Within HSE06, oxygen vacancy near the a-Al$_{2}$O$_{3}$/a-InGaZn$_{4}$O$_{7}$ interface (5.0 Å into the amorphous InGaZn4O7 from interface 1, at a site bonded to 1 Ga + 3 Zn) (remark: one site in one model; shallow levels aren't counted; includes a wider rearrangement of the stack; a lower structure may be missing) is found to have a stable charge state at the VBM of amorphous InGaZn$_{4}$O$_{7}$ of 2 e and a most stable charge state when E$_{F}$ lies at the CBM of a-InGaZn$_{4}$O$_{7}$ of 0.00 e.

Within HISS, a near-interface O vacancy with added NH, for a-HfO$_{2}$ on a-InGaZn$_{4}$O$_{7}$ (0.2 Å into the amorphous HfO2 from interface 1) (remark: one site in one model; shallow levels aren't counted; the passivant doesn't stay bonded at the defect; includes a wider rearrangement of the stack) is found to have a stable charge state at the VBM of amorphous InGaZn$_{4}$O$_{7}$ of 4 e and a most stable charge state when E$_{F}$ lies at the CBM of a-InGaZn$_{4}$O$_{7}$ of 0.00 e.